Computed values

Crystal, Symmetry, System, Functional, Remark, Result
"monoclinic (P21/c) ZrO2 with Ge on 6.25% of the cation sites, with the dopants filling adjacent cation planes in turn, normal to the polar phase's c axis", -, "stress-free, Zr30Ge2O64 cell", PBEsol, not checked against measurements, direction-averaged optical permittivity 5.27
reaction Mo((CH3)3CN)2(N(CH3)2)2* → Mo((CH3)3CN)2(N(CH3)2)* + N(CH3)2* on Mo(110) precovered with 9.1 NH per nm², -, 1.75 nm² of surface per periodic cell, harmonic transition-state theory on RPBE//rev-vdW-DF2, "the layer rearranges into a higher form than its reference, and a lower one may exist; may be too fast, as any rise to the separated fragments isn't counted", "log10 of the reactive sticking probability at 300 °C, assuming no blocking by the layer -52.9"
diamond (C), -, "nearest-neighbor C_i–H_i pair, charge +1, Cs symmetry, local vibrational mode: the 3rd highest of 6 found about its light atoms, a bend or wag of H across its bond to C", HSE06 at r2SCAN's lattice, -, wave number within the harmonic approximation 1838 1/cm
process H2O2 + SiH(OH)(SiH3)(OSiH3) → H2O + Si(OH)2(SiH3)(OSiH3) in the aqueous phase, -, "un-ionized molecules at 1 M in pure water, without explicit solvation", DLPNO-CCSD(T)/CBS//B3LYP-D4 plus ωB97M-V/SMD solvation, checked against only a few measurements, change in Gibbs energy on reaction at 25 °C -461.2 kJ/mol
NbS, "P-6m2, #187", relaxed using the r2SCAN functional, LAK, -, ballistic conductance per unit area across the (0001) plane 1.07 ×10¹⁵ S/m²; ballistic conductance per unit area across the (10-10) plane 0.822 ×10¹⁵ S/m²; ballistic conductance per unit area across the (11-20) plane 0.826 ×10¹⁵ S/m²; ballistic conductance per unit area across the (10-11) plane 0.945 ×10¹⁵ S/m²
Si, "Fd-3m, #227", "Si primary knock-on atom (PKA), 4-fold coordinated by Si, 144 atoms in the cell, 0 K, knock-on direction ≈3° from [311] and 32° from an outward bond vector, Si atom 2.0 Å ahead and 1.2 Å off that line, one run with recoil energy 11.9 eV", r2SCAN molecular dynamics, "from the last frame, without relaxing", "total number of atoms left in interstitial, off-lattice or antisite positions 1; number of atoms relocated to another lattice site of their own species 0.00; final distance of the primary recoil atom from its original lattice site 2.0 Å"
H-covered In0.5Ga0.5P(001)-2×2, -, "reaction H(g) + H* → H2(g) (abstraction by a radical) at a surface P atom, one H on each dimer, 1.28 nm² cell", r2SCAN+rVV10, an electron probably moves on adsorption; one random arrangement of the alloy; the surface has already gained unpaired spins, ZPE shift of the initial-state adsorption energy (before reaction) 0.14 eV
amorphous indium gallium zinc oxide with an atomic ratio of In:Ga:Zn = 2:1:1, -, "O atom (bonded to 2 In, 1 Ga and 1 Zn at 1.96 to 2.19 Å), no defects, quench #2", r²SCAN, such values missed their lab check; a learned potential made the glass, electric quadrupole coupling constant C_Q of the O-17 nucleus -2.01 MHz; asymmetry parameter of the nuclear quadrupole interaction 0.31
"zinc-blende-type AlN alloyed with Mg and Hf at cation fractions of 12.5% and 12.5%, respectively", -, "fully relaxed, single Al36Mg6Hf6N48 SQS", r2SCAN+rVV10, not checked against measurements, energy relative to the wurtzite phase 52.2 meV per formula unit
a-InGaZnO4 at a surface coverage of 6.9 OH/nm², -, "reaction O-H* + AlMe2(OiPr) → O-AlMe(OiPr)* + CH4 (first ligand exchange), calculated in a cell of 1.16 square nanometers", HSE06-D3(BJ)//r2SCAN+rVV10, one patch of a glass that a learned potential made; the saddle covers only part of the step, calculated thin-slab band gap including surface states at the transition state 2.92 eV
Be-for-Al substitution at the (10-10) 180° domain wall of wurtzite-structure AlN, -, "zigzag IDB*, defect charge -1 e, 1 defect/185 Å² of domain wall, wall constrained to stay flat while moving", r2SCAN on r2SCAN+rVV10 geometries, not checked against measurements, activation energy for motion of an equal area of pristine domain wall 6.017 eV
clean surface of amorphous Al2O3, -, "reaction Al(hfac)* + Hhfac(g) → Al(hfac)2* + H* (on O) at a top Al atom (originally bonded to 3 O), simulation cell with a 1.11 nm² cross-section parallel to the surface", ωB97M-V//r2SCAN+rVV10, not checked against measurements; a state may be metastable; crowded by its periodic images; one patch of a glass that a learned potential made, ΔE_rxn for the ligand-uptake step -1.85 eV
(0001) face of beta-Si3N4 carrying 6.0 NH2 sites and 6.0 NH sites per nm², -, "band of the antisymmetric C-H stretch of CH3 bonded to Si (4 modes per cell) at the reacting site after the step N-H* + SiMe2(NMe2)2 → N-SiMe2(NMe2)* + HNMe2, cell covering 1.5 square nanometres", r2SCAN+rVV10, the product may have lower forms, "average interatomic distance in the bonds that stretch 1.095 Å; interatomic force constant along the bond axis, from the Cartesian Hessian 29.8 eV/Å²"
wurtzite GaN, "P63mc, #186", "Ir_i, net spin moment: 1 μB for charge 0, 0 μB for charge -1", r2SCAN + one-dimensional multiphonon theory with HSE06 coupling, "other routes probably dominate; such values missed their lab check badly, and real capture can be far faster", "σ_n (direct multiphonon, 300 K, q = 0) 4.1e-18 cm²"
Si2ON2, Cmc21, F on N's site, r²SCAN, -, "no. of unpaired electrons for defect charge +2 0.0; no. of unpaired electrons for defect charge 0 0.0; no. of unpaired electrons for defect charge -1 1; no. of unpaired electrons for defect charge -2 0.0; local magnetic moment on the F atom in charge state -1, within its PAW sphere 0.04 μB"
SrNiSi3, I4mm, r2SCAN structure, HSE06 + Boltzmann transport with a constant mean free path, not checked against measurements, "transverse ordinary magnetoresistance Δρ/ρ_0 (three-axis mean, B × mean free path = 100 T·nm) 1.4 %; transverse ordinary magnetoresistance Δρ/ρ_0 (three-axis mean, B × mean free path = 1000 T·nm) 34 %; longitudinal orbital MR ratio [ρ(B) − ρ(0)]/ρ(0) at Bℓ = 100 T nm, three-axis mean 0.66 %; longitudinal orbital MR ratio [ρ(B) − ρ(0)]/ρ(0) at Bℓ = 1000 T nm, three-axis mean 13 %"
aqueous-phase Si–N bond breaking by H2SO4 in silicon nitride modeled by the Si(NH2)2F-NHSiH3 cluster, -, "reactants plus 3 explicit H2O, preformed etchant complex conc. 1 M, associative mechanism", PBE0-D3(BJ)/SMD//B3LYP-D4, "this method missed its lab check; in ωB97M-V/SMD it lies below a neighboring minimum, so is no barrier from that side", Gibbs free energy change from the isolated reactants to the second transition state (hydrogen transfer) at 25 °C -37.7 kJ/mol; ΔG‡ for H transfer via TS3 measured from the separated reactants at 25 °C -55.6 kJ/mol; Gibbs energy change from the isolated reactants to the fifth transition state (H transfer) at 25 °C -71.2 kJ/mol
oxygen vacancy near the SiO2/GaN(1-100) interface, -, "z = 4.3 Å into a-SiO2 (z = 0 at interface 2), bonding neighbors: 2 Si", TASK, one site in one model; not converged with the cell's size; the same calculation in HSE06 missed its lab check, "effective correlation energy U (negative for negative-U behavior), charge state +1 -0.46 eV"
SiO2-capped Si0.5Ge0.5(001) pseudomorphically strained to silicon, -, O atom (bonded to 2 Si at 1.60 Å with an angle of 164°; 5.5 Å from the defect's centre; 3.6 Å into the amorphous SiO2 from the interface) at interstitial H (charge +1; 4.8 Å into the amorphous SiO2 from the interface) in a stack, PBEsol ΔSCF on HSE06 geometries, atoms' shifts narrowly missed their lab check; one small model of the interface; the alloy is an ordered stand-in, O 1s CLS vs. the same atom with the defect absent 0.47 eV; initial-state contribution to the O 1s core-level shift relative to the same atom without the defect 0.47 eV; final-state component of the O 1s CLS vs. the same atom in the defect-free cell 0.00 eV
"bilayer HfS2 (antiparallel, AbC AcB stacking)", -, "at 4 GPa vertical pressure, sites listed from the bottom up, capitals for anions", LDA, not checked against measurements, absolute VBM position (referenced to the vacuum above) -6.320 eV; conduction band edge E_c relative to the vacuum level on the upper side -5.447 eV
bare Ru(0001) surface, -, "Cl atom (bonded to Mo, and to 2 Ru of the surface; one of 2 alike) of intact adsorbed MoO2Cl2, θ = 0.99 nm⁻²", r2SCAN+rVV10, "partly dissociated, with a bond stretched by over 18%; at best metastable, as a reacted form is lower", d(Cl–Mo) 2.70 Å; shortest Cl(adsorbate)–Ru(surface) bond length 2.53 Å; d_max(Cl–Ru_surf) 2.59 Å; height relative to the topmost heavy atom of the surface before adsorption 2.2 Å
bismuth-doped germanium (Fd-3m) with a substitutional dopant concentration of 8.1×10²⁰ cm⁻³ (1.85 at.%), -, "neutral dopants arranged periodically, fixed undoped r2SCAN cell, without spin-orbit interaction, E_c evaluated at L", HSE06 on r2SCAN geometries, not checked against measurements; the sampled k-points may miss some valleys, Fermi level position with respect to the conduction band edge (E_F − E_c) 0.437 eV
wurtzite AlN with 8.33% In on the cation sublattice, -, "(0001) thin film under 0% biaxial strain, one quasirandom Al44In4N48 supercell", r²SCAN, the same calculation in r2SCAN+rVV10 missed its lab check, ε_∞ perpendicular to c 4.37; ion-clamped dielectric constant parallel to c 4.56
the reaction AlH3* + CuI* → AlH3I* + Cu* on Cu(111), -, -, harmonic transition-state theory on RPBE//rev-vdW-DF2, "close to its periodic image, so may depend on the cell's size; the barrier may be too low, as DFT didn't follow the whole path; a lower minimum lies just before the saddle; no saddle was found on the path", "log10 of the forward rate constant in s⁻¹ at 200 °C, per site at unit coverages 9.4; log10 of the forward rate constant in s⁻¹ at 300 °C, per site at unit coverages 10.1; log10 of the forward rate constant in s⁻¹ at 400 °C, per site at unit coverages 10.6"